Computed values

* amorphous Al2O3 on amorphous SiO2, interstitial H (charge +1; 1.9 Å into the amorphous SiO2 from the interface; nearest its centre are H at 0.0 Å, O at 1.0 Å and O at 2.2 Å) in a stack: PBEsol on HSE06 geometries (remark: atoms' shifts narrowly missed their lab check; one small model of the interface) O 1s ΔBE due to the defect (initial state, single atom, r = 1.0 Å from the defect centre) 3.50 eV, O 1s ΔBE due to the defect (initial state, single atom, r = 2.2 Å from the defect centre) 1.05 eV, Si 2p ΔBE due to the defect (initial state, single atom, r = 2.4 Å from the defect centre) 1.26 eV, Al 2p ΔBE due to the defect (initial state, single atom, r = 2.5 Å from the defect centre) 1.45 eV, O 1s ΔBE due to the defect (initial state, single atom, r = 2.8 Å from the defect centre) 0.98 eV, defect-induced chemical shift of the oxygen 1s binding energy (initial state, one atom, lower-valued of 2 environments at 3.0 Å from the defect centre) 0.68 eV
* Cl substituting for Si at the coincidence interface of tetragonal MoSi2(110) with β-Si3N4(0001), one solute atom per 0.53 nm², with Si₃N₄ strained 3.1% and 2.8% to fit a 3:1 surface-cell match at 29.9° rotation: r²SCAN (remark: not checked against measurements; an idealized interface, with no sites tried inside the Si3N4) lowest segregation energy, referenced to a substitutional site in bulk MoSi₂ (negative values favour segregation) -3.39 eV
* CHCHCC adsorbed on Mo/N-terminated β-Mo2N(001): rev-vdW-DF2 (remark: this method missed its lab check) reaction energy of formation from gaseous CH₄ and gaseous H₂ 4.18 eV
* e + ZnHI → H + ZnI+ + 2e (dissociative ionization, gas phase): CCSD(T)//ωB97X-D3(BJ) (remark: not checked against measurements) E_th (thermochemical, 0 K) 11.52 eV
* the gas-phase reaction Hf(CH3)2Cp2 + Si(OH)(OSiH3)3 → Hf(OSi(OSiH3)3)(CH3)2Cp + CpH, second reactant: a molecular model of a lone silanol; surface modeled: silica: transition-state theory with Eckart tunneling on ωB97M-V//ωB97X-D3(BJ) (remark: not checked against measurements; part of the path wasn't followed, so the barrier may be higher) log10 of the reaction efficiency k/k_coll at 100 °C in the high-pressure limit -15.5, log10 of the reaction efficiency k/k_coll at 200 °C in the high-pressure limit -14.1, log10 of the reaction efficiency k/k_coll at 300 °C in the high-pressure limit -13.1, log10 of the reaction efficiency k/k_coll at 400 °C in the high-pressure limit -12.4
* reaction Ru(tmm)(CO)3* → Ru(tmm)(CO)2* + CO* on Al-terminated RuAl(100), tmm: trimethylenemethane: rev-vdW-DF2 (remark: DFT didn't follow the whole path) TS Ru···C distance (bond cleavage) 2.58 Å, magnitude of the imaginary vibrational wavenumber at the saddle point, slab kept rigid 38 1/cm, net charge on the adsorbate at the saddle point (Bader partitioning) -3.19 e, zero-point energy correction to the forward activation energy -0.04 eV
* (Ga + Cl)-doped rutile TiO₂ (8-f.u. cell, 1 Ti replaced with Ga, 1 O replaced with Cl), space group Cm, lowest-energy configuration sampled, fully relaxed at zero pressure: r²SCAN+rVV10 (remark: not checked against measurements) effective coordination number of Ti 5.2, Δr_max(Ti) from the ideal site 0.39 Å, Δr_max(O) from the ideal site 0.14 Å, Δr_max(Cl) from the ideal site 0.11 Å
* gaseous IrMe3, name: trimethyliridium: binary-encounter-Bethe (BEB) theory on Hartree-Fock orbitals with an ωB97M-V threshold (remark: not checked against measurements; Hartree-Fock's electronic state may differ from DFT's) total ionization cross section at an incident electron energy of 8 eV 0.0871 Å², total ionization cross section at an incident electron energy of 10 eV 0.483 Å², total ionization cross section at an incident electron energy of 12 eV 1.20 Å², total ionization cross section at an incident electron energy of 15 eV 2.92 Å², total ionization cross section at an incident electron energy of 20 eV 6.63 Å², total ionization cross section at an incident electron energy of 30 eV 11.6 Å²
* dissociation of adsorbed SiCl₃OH into SiCl₂OH* and Cl* on Si-terminated t-MoSi₂(112) (tetragonal): harmonic transition-state theory on RPBE//rev-vdW-DF2 log10 of the reverse rate coefficient in s⁻¹ per surface site at 300 °C, for unit coverages of the reacting species -3.3, log10 of the reactive sticking coefficient at 300 °C -15.0
* amorphous Al2O3 with 7.2 OH per nm², reaction O-H* + HfCl4 → O-HfCl3* + HCl at a full inhibitor layer of bis(dimethylamino)dimethylsilane (bound by SiMe2(NMe2)2 + H* → SiC4H12N* + C2H7N; 1.8 per nm²), less one molecule per cell,, 1.11 nm² cell: r²SCAN+rVV10 (remark: not checked against measurements; one patch of a glass that a learned potential made; the slab has a lower form) transition-state energy referenced to the reactants at infinite separation -1.67 eV, ΔE‡ (from the adsorbed state) 1.00 eV, ΔE_TS, inhibited minus uninhibited surface, each at its best site 0.02 eV, reaction energy from the separated reactants to the adsorbed products -1.77 eV, reaction energy from the separated reactants to the separated products -1.48 eV
* atomic Rh adsorbed on Rh(211): rev-vdW-DF2 d_min(Rh_ads-Rh_surf) 2.53 Å
* gaseous In(SH), name: (sulfanyl)indium: ωB97M-V//ωB97X-D3(BJ) energy change on structural relaxation of the cation after vertical ionization 0.00 eV, E(anion//anion) − E(anion//neutral) -0.08 eV
* freestanding HfO₂ membrane with (101) faces and 6 cation layers, derived from the tetragonal P42/nmc polymorph, indices based on a 3.6 × 3.6 × 5.2 Å unit cell, 1×2 in-plane supercell, no adsorbates: one-shot HSE06 on r²SCAN+rVV10 orbitals and geometries (remark: not checked against measurements) relative energy of the parent bulk polymorph, referenced to bulk monoclinic P21/c 155.5 meV per cation
* InGaZnO₄ (amorphous, initially bare) after 2-for-1 substitution of Br for O at 1.7 O sites per square nanometer, cell area 1.16 nm²: r²SCAN+rVV10 (remark: one patch of a glass that a learned potential made) vacuum level offset between the modified and unmodified surfaces (modified minus unmodified), referenced to the bulk-like region of the slab 0.26 eV
* reaction iPr-amd* → CH3CH(CH3)NCCH3* + CH3CH(CH3)N* on Ni/Si-terminated NiSi(111), iPr-amd: N,N'-diisopropylacetamidinate: optB88-vdW//rev-vdW-DF2 (remark: not checked against measurements) reaction energy with each species adsorbed separately -0.70 eV
* tetragonal (P42/nmc) HfO2 with La on 12.5% of the cation sites, Ge on 6.25% of the cation sites and compensating vacancies on 3.12% of the O sites, stress-free, one quasi-random Hf26La4Ge2O62 cell: r²SCAN+rVV10 (remark: the tetragonal cell is distorted, and is tetragonal only on average) volume per cation 34.19 Å^3
* gas-phase dissociation WEtF5⁻ → WF5⁻ + C2H5: ωB97M-V//ωB97X-D3(BJ) (remark: not checked against measurements) fragmentation energy at 0 K 2.40 eV
* reaction Ru(dmpd)* + O* → Ru(CH3C(CH2)CC(CH2)CH3)* + OH* on Ru(10-11), dmpd: 2,4-dimethylpentadienyl: RPBE//rev-vdW-DF2 (remark: this method puts whole depositions too far uphill) reaction energy with each species adsorbed separately 0.71 eV
* gas-phase reaction GaCl(OH)2 → Ga(OH)2 + Cl: a collision-limit estimate on r²SCAN-D4//PBE0-D3(BJ) (remark: not checked against measurements) upper bound on log10(k∞/s⁻¹) at 200 °C -28.4, upper bound on log10(k∞/s⁻¹) at 300 °C -20.5, upper bound on log10(k∞/s⁻¹) at 400 °C -15.0
* bare TiN(100) surface, bis(ethylbenzene)molybdenum adsorbed on a full inhibitor layer of butanal (bound by butanal → C4H7O* + ½ H2; 5.6 per nm²), less one molecule per cell,, supercell area of 1.78 nm²: optB88-vdW//r²SCAN+rVV10 (remark: not checked against measurements) non-dissociative adsorption energy (negative if bound) -1.15 eV
* a-SiO₂ (4.1 OH/nm²), reaction O-H* + AlMe2(OiPr) → O-AlMe(OiPr)* + CH4 (AlMe2(OiPr) = isopropoxodimethylaluminium) at a full inhibitor layer of bis(dimethylamino)dimethylsilane (bound by SiMe2(NMe2)2 + H* → SiC4H12N* + C2H7N; 2.1 per nm²), less one molecule per cell,, 1.45 nm² supercell, gas pressure 10 Pa: transition-state theory on optB88-vdW//r²SCAN+rVV10 (remark: not checked against measurements; one patch of a glass that a learned potential made; the reference layer relaxed to a lower form; the slab has a lower form; with estimated vibrations) log10(k/s⁻¹) from the adsorbed state at 250 °C -0.4
* Al on Zr's site in amorphous Ni50Zr50, mean over sites: r²SCAN (remark: a learned potential made the glass) QTAIM charge of Al 0.93 e, Bader volume of Al 11.8 Å^3, Al magnetic moment 0.0 Bohr magnetons, shortest interatomic distance from Al 2.48 Å
* the gas-phase reaction SiMe → Si + Me: CCSD(T)//PBE0-D3(BJ) BDE at 298 K 284.2 kJ mol⁻¹
* bare Ru(0001) surface relative to amorphous SiO₂ with 4.1 OH nm⁻², initial uptake of (ethylcyclopentadienyl)(pyrrolyl)ruthenium after the inhibitor bis(dimethylamino)dimethylsilane (100 Pa; a full layer wherever it stays), 10 Pa precursor partial pressure: transition-state theory on rev-vdW-DF2//r²SCAN+rVV10 (no better than guessing on published processes) (remark: this method missed its lab check on sticking probabilities; first steps on ideal surfaces, not a film's selectivity; one patch of a glass that a learned potential made; the slab has a lower form; this approach missed its lab check on selectivity; uptake on Ru(0001) may be too high; uptake on SiO2 is rough) log10 uptake rate on Ru(0001) minus log10 uptake rate on SiO₂ at 150 °C 2.1, log10 uptake rate on Ru(0001) minus log10 uptake rate on SiO₂ at 250 °C 0.7
* Ni(111) with adsorbed NH₂ and no other surface species or termination layer, undissociated, 1.20 molecules/nm²: r²SCAN+rVV10 surface deformation energy 0.13 eV, energy cost of distorting the adsorbate from its free geometry to its adsorbed geometry 0.02 eV, adsorbate-surface interaction energy relative to the deformed fragments -3.12 eV, ΔE_c,nl on adsorption (nonlocal dispersion term) -0.16 eV, change in zero-point vibrational energy on adsorption 0.18 eV, largest harmonic wavenumber of the adsorbed species 3500 1/cm
* Cu (No. 225), cleavage along a (111) plane doped with Re at Cu sites, Re areal density 4.52 nm⁻², i.e. 1 per 4 in-plane primitive cells, uncharged cell, interlayer spacing 2.06 Å at the cut: PBEsol on rescaled r²SCAN geometries (remark: the same calculation in r2SCAN missed its lab check; may be of another magnetic state) change in relaxed work of separation per Re atom (bulk-to-surface segregation energy, negative if embrittling) 0.53 eV, relative change in relaxed cleavage energy compared with the pristine crystal 11.7 %
* monoclinic ZrO₂, interstitial Co atom: r²SCAN with HSE06 band edges (remark: a lower state may be missing; the carriers may be the host's own; a charge may not be stable) maximum stable charge state 4 e
* ZnO, defect pair of a Li atom occupying a Zn lattice site and a Mg atom occupying a Zn lattice site, charge -1, atom: Mg with 4 O at 1.92 to 1.98 Å, part of the defect: r²SCAN ΔSCF (remark: such values missed their lab check, which had only other elements; the frozen core may make Mg's shifts 10 to 20% too large) ΔE_B(Mg 2p) relative to Mg_Zn (q = 0) -0.52 eV, Mg 2p initial-state CLS vs. Mg_Zn (q = 0) -0.53 eV, core-hole screening contribution to the Mg 2p binding-energy shift with respect to substitutional Mg_Zn with charge 0 0.01 eV
* gas-phase reaction SiH3OCH(CH2N(CH3)2)(CH3) → CH3N(CH2)CH3 + SiH3OCHCH3: optB88-vdW//PBE0-D3(BJ) (remark: not checked against measurements) reaction enthalpy at 298 K 305.6 kJ mol⁻¹
* amorphous indium gallium zinc oxide with an atomic ratio of In:Ga:Zn = 2:1:2, hydroxyl's O at interstitial H (charge -1; with two electrons trapped on metals): HSE06 on r²SCAN geometries (remark: such values missed their lab check; a learned potential made the glass; most sites may ionize in a larger cell; some sites aren't minima in HSE06; most sites include a lasting rearrangement of the glass; most sites are probably less stable than at charge +1) unsigned ¹⁷O QCC (C_Q), avg. of 16 sites 5.30 MHz, smallest magnitude of C_Q = e²qQ/h for ¹⁷O among 16 sites 3.77 MHz, greatest magnitude of C_Q = e²qQ/h for ¹⁷O among 16 sites 6.87 MHz, 1σ scatter of absolute ¹⁷O C_Q values over 16 sites 1.03 MHz, average absolute ¹⁷O quadrupole coupling constant C_Q for the 3 sites where O is bonded to 2 In and 1 Zn 5.28 MHz, average absolute ¹⁷O quadrupole coupling constant C_Q for the 3 sites where O is bonded to 1 In and 1 Zn 5.60 MHz
* In₂O₃ in the amorphous phase, In atom (bonded to 5 O; 3.32 Å from the defect) at interstitial H (charge +1; as a hydroxyl; nearest metals In at 2.7 Å, In at 2.7 Å, In at 2.8 Å, In at 3.1 Å and In at 3.3 Å): HSE06 on r²SCAN geometries (remark: such values missed their lab check, which had only other elements; a learned potential made the glass; includes a lasting rearrangement of the glass) C_Q(¹¹⁵In) 375 MHz
* gas-phase reaction AsH2(OMe) → AsH + MeOH: PBE0-D3(BJ) absolute value of the TS imaginary frequency 1500 1/cm, As···H separation in the TS structure for the bond undergoing scission 1.663 Å, As···O separation in the TS structure for the bond undergoing scission 2.015 Å, transition-state O-H bond length (bond being formed) 1.266 Å